Simulation summary

formula, theory, remark, V_Mo formation energy [eV], molybdenum self-interstitial formation energy [eV]
Mo self-diffusion along the Σ17 (530)[001] symmetric tilt grain boundary in bcc Mo, RPBE, the same calculation in r2SCAN missed its lab check, 1.29, 1.41